Computed values

Task: estimate the r2SCAN with HSE06 band edges result for a substitutional Ru impurity at the Ga site in alpha-GaN (remark: further charges may be stable).
Answer: emission width at 300 K (hole capture at charge 0) 0.50 eV

Q: What does HSE06 give for a substitutional Cr impurity at the Bi site in rhombohedral Bi2Te3?
A: The emission width at 300 K (hole capture at charge -1) is 0.26 eV.

Task: estimate the r2SCAN with HSE06 band edges result for a substitutional N impurity at the O site in TaLaO4 (#36) (Wyck. 4a, frac. coords. 0 0.47 0.39) (remark: The perfect crystal gains by a distortion that a defect or a carrier set off in another calculation, so it is probably unstable at 0 K, and these numbers are for the undistorted form).
Answer: emission width at 300 K (electron capture at charge 0) 0.72 eV

Q: What does r2SCAN with HSE06 band edges give for Hf vacancy in Li2HfO3 (C2/c)?
A: The emission width at 300 K (electron capture at charge -3) is 0.81 eV.

Q: What does r2SCAN with HSE06 band edges give for C on N's site in beta-TaON (P21/c)?
A: The emission width at 300 K (electron capture at charge 0) is 0.48 eV.

Q: What does r2SCAN+rVV10 with HSE06 band edges give for a substitutional N impurity at the O site in AgCsO (#139)?
A: The emission width at 300 K (hole capture at charge -1) is 0.34 eV.

Task: estimate the r2SCAN with HSE06 band edges result for a substitutional Co impurity at the Al site in Al4C2SeS (#82).
Answer: emission width at 300 K (hole capture at charge -1) 0.34 eV

Task: estimate the r2SCAN with HSE06 band edges result for a substitutional Li impurity at the Mg site in Mg2BO3F (#62) (Wyckoff 4c, x = 0.13, y = 0.25, z = 0.57) (remark: further charges may be stable).
Answer: emission width at 300 K (electron capture at charge 0) 0.89 eV